DFT results

* La<sub>2</sub>NiSnO<sub>6</sub> (space group P2<sub>1</sub>/c): r2SCAN V/N 12.9 Å³ per atom
* MgZrN<sub>2</sub> (space group R-3m): r2SCAN V/N 11.5 Å³ per atom
* RbHgSb (space group P6<sub>3</sub>/mmc): r2SCAN+rVV10 V/N 36.1 Å³ per atom
* Fe<sub>13</sub>Ga<sub>3</sub> (space group Amm2): r2SCAN V/N 12.1 Å³ per atom